Within r2SCAN, Sr2Ni3CuSn4 (space group P-4m2) is found to have a reflectance (λ = 450 nm) of 40 %, a reflectance (λ = 550 nm) of 47 %, a reflectance (λ = 633 nm) of 55 % and a reflectance (λ = 650 nm) of 57 %.
Within r2SCAN, orthorhombic GaZn2La2 (space group No. 65) is found to have a reflectance (λ = 450 nm) of 59 %, a reflectance (λ = 550 nm) of 58 %, a reflectance (λ = 633 nm) of 58 % and a reflectance (λ = 650 nm) of 58 %.
Within r2SCAN+rVV10, Bi3As (space group R3m) is found to have a reflectance (λ = 450 nm) of 77 %, a reflectance (λ = 550 nm) of 75 %, a reflectance (λ = 633 nm) of 70 % and a reflectance (λ = 650 nm) of 69 %.
Within r2SCAN, rhombohedral Sn2In15Ba2 (space group No. 166) is found to have a reflectance (λ = 450 nm) of 82 %, a reflectance (λ = 550 nm) of 79 %, a reflectance (λ = 633 nm) of 79 % and a reflectance (λ = 650 nm) of 79 %.
hexagonal MoTa2B6 (space group No. 191) was studied in r2SCAN, where its reflectance (λ = 450 nm) equals 67 %, its reflectance (λ = 550 nm) equals 67 %, its reflectance (λ = 633 nm) equals 70 % and its reflectance (λ = 650 nm) equals 71 %.
tetragonal Al3Ni2V (space group No. 123) was studied in r2SCAN, where its reflectance (λ = 450 nm) equals 50 %, its reflectance (λ = 550 nm) equals 54 %, its reflectance (λ = 633 nm) equals 57 % and its reflectance (λ = 650 nm) equals 58 %.
Within r2SCAN, monoclinic Ag5Y (space group No. 12) is found to have a reflectance (λ = 450 nm) of 46 %, a reflectance (λ = 550 nm) of 61 %, a reflectance (λ = 633 nm) of 66 % and a reflectance (λ = 650 nm) of 66 %.
cubic PdMn2S4 (space group No. 227) was studied in r2SCAN, where its reflectance (λ = 450 nm) equals 40 %, its reflectance (λ = 550 nm) equals 33 %, its reflectance (λ = 633 nm) equals 47 % and its reflectance (λ = 650 nm) equals 47 %.
Pd5Pt4Al4 (space group I4/m) was studied in r2SCAN, where its reflectance (λ = 450 nm) equals 52 %, its reflectance (λ = 550 nm) equals 58 %, its reflectance (λ = 633 nm) equals 62 % and its reflectance (λ = 650 nm) equals 62 %.
orthorhombic RhScY (space group No. 62) was studied in r2SCAN, where its reflectance (λ = 450 nm) equals 47 %, its reflectance (λ = 550 nm) equals 45 %, its reflectance (λ = 633 nm) equals 50 % and its reflectance (λ = 650 nm) equals 51 %.
Within r2SCAN, tetragonal Bi2Pd7Ca (space group No. 139) is found to have a reflectance (λ = 450 nm) of 52 %, a reflectance (λ = 550 nm) of 59 %, a reflectance (λ = 633 nm) of 58 % and a reflectance (λ = 650 nm) of 57 %.
Within r2SCAN, Ca3Y5Se8 (space group R-3m) is found to have a reflectance (λ = 450 nm) of 7 %, a reflectance (λ = 550 nm) of 12 %, a reflectance (λ = 633 nm) of 46 % and a reflectance (λ = 650 nm) of 52 %.
Ba6PdPtIn (space group P312) was studied in r2SCAN, where its reflectance (λ = 450 nm) equals 33 %, its reflectance (λ = 550 nm) equals 56 %, its reflectance (λ = 633 nm) equals 62 % and its reflectance (λ = 650 nm) equals 60 %.
Within r2SCAN, orthorhombic Zn5Ag5La2 (space group No. 47) is found to have a reflectance (λ = 450 nm) of 53 %, a reflectance (λ = 550 nm) of 66 %, a reflectance (λ = 633 nm) of 67 % and a reflectance (λ = 650 nm) of 67 %.
Within r2SCAN, orthorhombic Ru5NbTa6 (space group No. 71) is found to have a reflectance (λ = 450 nm) of 58 %, a reflectance (λ = 550 nm) of 56 %, a reflectance (λ = 633 nm) of 57 % and a reflectance (λ = 650 nm) of 57 %.
tetragonal Sn3AgPt4Ba2 (space group No. 115) was studied in r2SCAN, where its reflectance (λ = 450 nm) equals 42 %, its reflectance (λ = 550 nm) equals 55 %, its reflectance (λ = 633 nm) equals 57 % and its reflectance (λ = 650 nm) equals 57 %.
Within r2SCAN, trigonal Ga2CrMo3C2 (space group No. 156) is found to have a reflectance (λ = 450 nm) of 46 %, a reflectance (λ = 550 nm) of 48 %, a reflectance (λ = 633 nm) of 51 % and a reflectance (λ = 650 nm) of 52 %.
Within r2SCAN, kappa-phase Mo4Hf9B is found to have a reflectance (λ = 450 nm) of 56 %, a reflectance (λ = 550 nm) of 57 %, a reflectance (λ = 633 nm) of 56 % and a reflectance (λ = 650 nm) of 56 %.
Within r2SCAN+rVV10, trigonal Sb2Br9 (space group No. 164) is found to have a reflectance (λ = 450 nm) of 10 %, a reflectance (λ = 550 nm) of 7 %, a reflectance (λ = 633 nm) of 12 % and a reflectance (λ = 650 nm) of 12 %.
ZnIn (space group P63/mmc) was studied in r2SCAN, where its reflectance (λ = 450 nm) equals 86 %, its reflectance (λ = 550 nm) equals 86 %, its reflectance (λ = 633 nm) equals 86 % and its reflectance (λ = 650 nm) equals 86 %.
orthorhombic Zn2Ag10Ba (space group No. 69) was studied in r2SCAN, where its reflectance (λ = 450 nm) equals 75 %, its reflectance (λ = 550 nm) equals 78 %, its reflectance (λ = 633 nm) equals 81 % and its reflectance (λ = 650 nm) equals 82 %.
orthorhombic SnIn6La (space group No. 65) was studied in r2SCAN, where its reflectance (λ = 450 nm) equals 74 %, its reflectance (λ = 550 nm) equals 77 %, its reflectance (λ = 633 nm) equals 80 % and its reflectance (λ = 650 nm) equals 80 %.
cubic PdRhYLa (space group No. 216) was studied in r2SCAN, where its reflectance (λ = 450 nm) equals 45 %, its reflectance (λ = 550 nm) equals 51 %, its reflectance (λ = 633 nm) equals 52 % and its reflectance (λ = 650 nm) equals 51 %.
Co3Ga (space group Pmmn) was studied in r2SCAN, where its reflectance (λ = 450 nm) equals 56 %, its reflectance (λ = 550 nm) equals 66 %, its reflectance (λ = 633 nm) equals 69 % and its reflectance (λ = 650 nm) equals 70 %.
Within r2SCAN, Ca5Ga4Al (space group P4/mmm) is found to have a reflectance (λ = 450 nm) of 56 %, a reflectance (λ = 550 nm) of 63 %, a reflectance (λ = 633 nm) of 67 % and a reflectance (λ = 650 nm) of 67 %.
orthorhombic Al4PtNiY2 (space group No. 38) was studied in r2SCAN, where its reflectance (λ = 450 nm) equals 52 %, its reflectance (λ = 550 nm) equals 54 %, its reflectance (λ = 633 nm) equals 56 % and its reflectance (λ = 650 nm) equals 57 %.
LaNiIr2 (space group R-3m) was studied in r2SCAN, where its reflectance (λ = 450 nm) equals 58 %, its reflectance (λ = 550 nm) equals 64 %, its reflectance (λ = 633 nm) equals 66 % and its reflectance (λ = 650 nm) equals 67 %.
orthorhombic Zn3Au2Ag (space group No. 65) was studied in r2SCAN, where its reflectance (λ = 450 nm) equals 62 %, its reflectance (λ = 550 nm) equals 69 %, its reflectance (λ = 633 nm) equals 77 % and its reflectance (λ = 650 nm) equals 79 %.
Within r2SCAN, orthorhombic Au2Pd3Ta (space group No. 65) is found to have a reflectance (λ = 450 nm) of 59 %, a reflectance (λ = 550 nm) of 53 %, a reflectance (λ = 633 nm) of 56 % and a reflectance (λ = 650 nm) of 57 %.
orthorhombic V3Nb2B6 (space group No. 65) was studied in r2SCAN, where its reflectance (λ = 450 nm) equals 49 %, its reflectance (λ = 550 nm) equals 51 %, its reflectance (λ = 633 nm) equals 53 % and its reflectance (λ = 650 nm) equals 53 %.
rhombohedral In2CoLa6C (space group No. 148) was studied in r2SCAN, where its reflectance (λ = 450 nm) equals 52 %, its reflectance (λ = 550 nm) equals 53 %, its reflectance (λ = 633 nm) equals 50 % and its reflectance (λ = 650 nm) equals 49 %.
Within r2SCAN, cubic Zn6CuNiBa2 (space group No. 225) is found to have a reflectance (λ = 450 nm) of 59 %, a reflectance (λ = 550 nm) of 61 %, a reflectance (λ = 633 nm) of 54 % and a reflectance (λ = 650 nm) of 53 %.